First-principles data

a-HfO2 with a surface OH coverage of 6.7 per nm², HfCl4 adsorbed on a full inhibitor layer of butylphosphonic acid (bound by BuPO3H2 + OH* → PC4H10O3* + H2O; 3.3 per nm²), less one molecule per cell,, 1.19 nm² surface unit cell / r2SCAN+rVV10 (remark: not checked against measurements; includes a rearrangement of the surface; one patch of a glass that a learned potential made) / molecular adsorption energy (negative if bound): -1.84 eV
Ni segregated to the coincidence interface between Mo(001) and TiN(001), 1 solute per 0.79 nm², 8:9 surface unit cell match, twist angle 45°, TiN strain -0.7% and -0.7% / r2SCAN (remark: this method missed its lab check; an idealized interface, with no sites tried inside the TiN) / Rice-Wang change in the work of separation per solute atom (negative if embrittling) (solute on the TiN fracture surface): 3.98 eV / change in the work of separation per area (solute on the TiN fracture surface): 0.80 J/m²
substitutional Hf at a lattice site 3.9 Å below the stepped Ru(10-15) surface / rev-vdW-DF2 (remark: this method missed its lab check on pure metals) / substitution energy (Hf taken from solid Hf, Ru returned to solid Ru): -0.90 eV
single interstitial Sn atom in a-Al2O3, defect charge +1, E_F at mid-gap, mean over cells (lowest-energy site in each) / DD-PBE0 on r2SCAN geometries (remark: not checked against measurements; a learned potential made the glass) / solution energy (against a free Sn atom): -0.94 eV
gas-phase electron-impact dissociative ionization SrO + e⁻ → O⁺ + Sr + 2e⁻ / B2GP-PLYP-D3(BJ)//ωB97X-D3(BJ) (remark: not checked against measurements) / thermochemical threshold energy at 0 K: 17.87 eV
hydrogenated amorphous carbon (a-C:H) with 36% H (modelled as C96H54), one N2 molecule, at one cell's lowest site, centred 2.86 Å from the nearest atom of the undisturbed glass, closest contact N to H 2.62 Å / r2SCAN+rVV10 (remark: not checked against measurements; the glass is a bond-switching model; for the intact gas, which may also react with the glass) / solution energy (from the free gas, negative if bound): -0.35 eV / zero-point correction to the solution energy: 0.02 eV
charge-compensated La/Si co-doped polar orthorhombic ZrO2 (Pca2_1) with La on 6.25% and Si on 3.12% of cation sites and vacancies on 1.56% of O sites, unstressed, one Zr29La2SiO63 SQS, uniform polarization inversion, SA-type oxygen displacement across the cation planes, Pbcm structure on the path / r2SCAN+rVV10 (remark: this method missed its lab check; real films switch at far lower fields) / intrinsic coercive field from the path's steepest slope (forward): 17.8 MV/cm / intrinsic coercive field from the path's steepest slope (backward): 19.9 MV/cm
bare, distorted (100) surface of cubic TaN, surface Ta atom (bonded to H and 5 N, and to B of the adsorbate; 0.6 Å below the adsorbate-free surface's top heavy atom; one of 2 alike) beside reacted B2H6 (rearranged), coverage 0.65 × 10¹⁴ cm⁻² / PBEsol ΔSCF on r2SCAN+rVV10 geometries (remark: its lab check passed, but had no case like this; the thin slab distorts; the surface is metastable, as it has a lower form; the slab is probably too thin, so it may be 0.4 eV off; its calibration, in a metal, may not carry over; other products may be lower) / core-level Ta 4f7/2 binding energy (from the Fermi level, calibrated to one measured line): 23.60 eV
rhombohedral AlLaO3, fluorine interstitial migration, path: the lowest for long-range travel, charge -1 / PBEsol (remark: not checked against measurements) / migration barrier: 0.69 eV
gas-phase ligand-exchange reaction GeH4 + AlCl3 → GeH3Cl + AlHCl2 / ωB97M-V//ωB97X-D3(BJ) (remark: not checked against measurements) / activation enthalpy at 298 K (from separated reactants, singlet path): 79.2 kJ/mol
a-InGaZnO (In:Ga:Zn = 1:3:2), H atom (neighbours Ga at 1.56 Å (which has 3 O), Zn at 1.91 Å (3 O); nearest O at 2.53 and 2.68 Å) at an O vacancy holding one H (charge +1; as H on metal; the missing O was bonded to 1 In, 1 Ga and 2 Zn; nearest metals Ga at 1.7 Å, Zn at 2.1 Å, Zn at 2.3 Å, In at 2.8 Å and Ga at 3.5 Å) / LAK on r2SCAN geometries (remark: such values missed their lab check, which had only other elements; a learned potential made the glass) / quadrupole coupling C_Q of ²H: 0.090 MHz / field-gradient asymmetry η: 0.12
wurtzite Al0.67Sc0.33N with La on 8.33% of the cation sites, (0001) film at -2% biaxial strain, one quasi-random Al28Sc16La4N48 cell / PBEsol (remark: not checked against measurements) / lattice constant a: 3.267 Å / lattice constant c: 5.194 Å
Be-doped rock-salt MgO (2 Be replacing Mg in 16 formula units), one quasi-random cell, (111) film clamped to the lattice of NbN, space group P1, pseudocubic axes a ≤ b ≤ c, single domain at 0 K and fixed strain / r2SCAN+rVV10 with PBEsol's Born charges and ε∞ (remark: this method missed its lab check; r2SCAN+rVV10 misses the rise in permittivity seen in real (Be,Mg)O films) / mean static permittivity: 12.7 / static permittivity normal to the film: 12.2 / static permittivity along a: 12.1 / static permittivity along b: 12.2 / static permittivity along c: 13.8
hydrolytic Si–O scission aided by NH3(aq) in the Si(CH3)(OH)2-OSiH3 cluster representing a low-k SiCOH dielectric, 3 additional explicit H₂O, etchant at 1 mol L⁻¹, associative reaction path / ωB97M-V/C-PCM//B3LYP-D4 (remark: this method missed its lab check; the change with temperature is unreliable) / log10 of the Eyring rate per bond in s⁻¹ (80 °C, 1 mol/L of etchant): 0.4
gas-phase electron-impact dissociative ionization InFCl + e⁻ → F⁺ + InCl + 2e⁻ / CCSD(T)//ωB97X-D3(BJ) (remark: not checked against measurements) / thermochemical threshold energy at 0 K: 19.98 eV
[Cr(OH)2(H2O)3] in aqueous solution, square pyramidal, quintet / ωB97M-V/SMD//B3LYP-D4 with no outer waters / intrinsic atomic orbital charge on Cr: 1.20 e / mean intrinsic atomic orbital charge per hydroxide ligand: -0.75 e / mean intrinsic atomic orbital charge per water ligand: 0.10 e / intrinsic atomic orbital charge on the most positive H: 0.432 e / spin population on Cr: 3.88
the reaction SiH2F2* → SiHF2* + H* on Co/Si-terminated CoSi(100) / harmonic transition-state theory on optB88-vdW//rev-vdW-DF2 (remark: the same calculation in rev-vdW-DF2 missed its lab check on barriers; it probably has a faster way to split) / log10 of the forward rate constant in s⁻¹ (200 °C): 10.1 / log10 of the forward rate constant in s⁻¹ (300 °C): 10.6 / log10 of the forward rate constant in s⁻¹ (400 °C): 10.9 / log10 of the backward rate constant in s⁻¹ (300 °C, per site at unit coverages): 10.3 / log10 of the reaction probability per collision from the gas (300 °C): 0.0
third transition state in the aqueous cleavage of the Si-N bond of SiF-NH at a corner of the cage Si4(NH)6, whose other corners bear H (a cluster model of silicon nitride) by water (helped by H3PO4), 3 further explicit waters, etchant at 1 mol/L, associative path; at this point: H transfer / B3LYP-D4/C-PCM / Si-N distance (bond to the leaving group): 1.798 Å / magnitude of the imaginary frequency: 770 cm-1
H2S adsorbed on fluorinated α-Al2O3(0001) with 5.1 terminal F and 5.1 bridging F per nm², non-dissociative adsorption, θ = 0.73 nm⁻² / RPBE-D3//r2SCAN+rVV10 (remark: not checked against measurements) / adsorption energy (negative if bound): -0.53 eV
CH3CH* fragmentation step giving CH3* + CH* on an Rh(111) slab / rev-vdW-DF2 (remark: this method missed its lab check) / activation barrier from the adsorbed reactant: 0.90 eV
amorphous InGaZnO4 of low density (5.53 g/cm³), O atom (bonded to 1 In, 2 Ga and 1 Zn; 3.73 Å from the defect) at interstitial H (charge -1; as a hydroxyl; nearest metals Zn at 2.4 Å, Zn at 2.5 Å, Zn at 2.6 Å, In at 3.3 Å and Ga at 3.4 Å) / LAK on r2SCAN geometries (remark: such values missed their lab check; a learned potential made the glass; it may ionize in a larger cell; metals trap two of the electrons, and in HSE06 such forms are almost never as stable as charge +1; includes a lasting rearrangement of the glass) / quadrupole coupling C_Q of ¹⁷O: 2.48 MHz
RhAl intermetallic (Pm-3m), boron interstitial migration, B2H6 and H2 partial pressures of 1 bar each, dilute-solution approximation, compound formation neglected / PBEsol + harmonic transition-state theory on rescaled r2SCAN geometries and vibrations (remark: not checked against measurements) / log10 of the permeability in atoms/(m s) (100 °C): -30.6 / log10 of the permeability in atoms/(m s) (400 °C): -4.6 / log10 of the permeability in atoms/(m s) (800 °C): 7.5
gaseous MoCpBr2⁺, triplet, cation of: dibromo(cyclopentadienyl)molybdenum / ωB97X-D3(BJ) / Hirshfeld charge on the Mo atom: 0.64 e / Hirshfeld charge on the cyclopentadienyl ligand: 0.43 e / Hirshfeld charge on each Br atom: -0.03 e / Hirshfeld spin population on the Mo atom: 1.70 / Hirshfeld spin population on the cyclopentadienyl ligand: 0.09 / Hirshfeld spin population on each Br atom: 0.10
NiSi (Pnma), free-standing 0.77 nm thick (100) film, 12 atomic layers, both faces Si-terminated and cut 0.87 Å above the next Ni layer, with 5.4 O atoms/nm² adsorbed in an ordered layer on the top face / RPBE on rescaled r2SCAN geometries / density of states at the Fermi level (per atom of the conductor): 0.405 states/(eV atom)